Within r²SCAN+rVV10, Ag₂HgSnTe₄ (I4̄2m) is found to have a volumetric mass density of 6.50 g/cm3, a signed distance to the hull of all other phases (positive above) of 18 meV per atom and a crystal binding energy relative to isolated atoms of 2.69 eV per atom.
CuV2O6 (P-1) was studied in r²SCANh (remark: the magnetic order is undecided), where its total magnetic moment per atom equals 0.1 μ_B/atom.
Within r²SCAN+rVV10, without spin-orbit coupling, over all directions, Li2HgSnTe4 (I-42m) is found to have an electron effective mass m* of 0.17 m₀.
Li3As (P63/mmc) was studied in DFT-HSE06, where its formation enthalpy equals -0.8 eV per atom. In experiments on it, the formation enthalpy is -340 kJ/mol.
CaMnB₂O₅ (P2₁/c) was studied in r²SCAN+U, where its thermal-conductivity-weighted median phonon mean free path Λ50 at 300 K (Boltzmann transport, r2SCAN with Hubbard U) equals 17.3 nm and its r2SCAN+U BTE 4ph share of heat-carrying phonon scattering at T = 300 K equals 12.0 %.
Within AMSET without the carriers' screening of phonons (r²SCAN's bands fitted to HSE06's, with spin-orbit coupling), InSiTe₃ (P3̄1m) is found to have a S (AMSET, ne = 10¹⁹ cm⁻³, T = 900 K) of -414 μV/K, a 1/τ_POP (electrons, pure crystal, 900 K) of 138.2 per ps and a POP share of the total electron scattering rate at 900 K (pure crystal) of 93 %.
AuAsS (P2₁/m) was studied in HSE06+D3, where its calculated direct band gap equals 0.93 eV, its volumetric mass density equals 7.88 g/cm3 and its signed distance to the hull of all other phases (positive above) equals 119 meV per atom.
LuPd3 (Pm-3m) was studied in Ziman's formula (on r²SCAN's electron-phonon coupling, with PBEsol's spin-orbit correction), where its phonon-limited TCR at 300 K (r2SCAN, including any SOC correction) equals 0.349 % per K.
Cs₂CuO₂ (I4/mmm) was studied in rev-vdW-DF2 (remark: the magnetic order is undecided), where its largest atomic magnetic moment equals 0.35 μ_B, its net magnetization equals 0.09 T, its magnitude of the spin polarisation of the Fermi-level density of states equals 100 % and its energetic preference for ferromagnetism over the lowest-lying alternative ordering equals 0.0 meV per magnetic atom.
Mg₂ZnS₃ (Cmc2₁) was studied in an independent-particle absorption spectrum (r²SCAN+rVV10, shifted to G0W0's gap), where its reciprocal dispersive power equals 30.0, its threshold energy hν for an absorption coefficient of 1 per micron equals 5.01 eV, its zero-frequency birefringence at the independent-particle level equals 0.014, its polarization anisotropy of the absorption onset equals 0.06 eV, its long-wavelength refractive index (IPA) equals 2.00 and its independent-particle electronic dielectric constant equals 4.01.
The (021) surface of BiCu₃O₆ (Cmmm) was studied in DFT-r2SCAN, where its surface formation energy equals 0.4 J/m2.
The (123̄2) surface of Li₂Ca₂Cu₁₅ (R3̄m) was studied in DFT-r2SCAN, where its surface formation energy equals 1.3 J/m2.
Within DFT-r2SCAN, In₂AlN₃ (P6₃mc) is found to have a hydrostatic charge constant (dh) of 0.8 pC/N, a minimum principal converse piezoelectric coefficient d with the field along the polar axis of -2.9 pC/N, a max. piezoelectric shear coefficient d_shear of 7.8 pC/N and a max. thickness-shear k² of 4.8 %.
Within r²SCAN, for the best-conducting or the mean polarisation, Heusler Fe₂TiGa (remark: above a zero of ε1 at 1.05 eV that is too damped to count) is found to have a lowest plasmon energy (best-conducting or mean polarization) of 16.04 eV.
Ti₃Sn (Pm3̄m) was studied in r²SCAN+rVV10, where its shear modulus equals 50 GPa and its tensile modulus equals 130 GPa.
ThSiO4 (I41/amd) was studied in DFT-HSE06, where its BTE-calculated a-axis lattice thermal conductivity κL at T = 300 K at the HSE06 level equals 13.97 W/(m K), its BTE-calculated LTC along the b axis at 300 K using HSE06 equals 13.97 W/(m K), its BTE-predicted c-direction phonon thermal conductivity κph at 300 K in HSE06 equals 18.71 W/(m K), its thermal-conductivity-weighted median phonon mean free path at 300 K from HSE06 BTE calculations equals 94.9 nm, its isotropic average of κl at 300 K in the absence of isotopic disorder (HSE06 Boltzmann transport calculation) equals 15.59 W/(m K) and its relative contribution of four-phonon processes to the scattering of heat-carrying modes at 300 K, from the Boltzmann transport equation with HSE06 equals 4.1 %.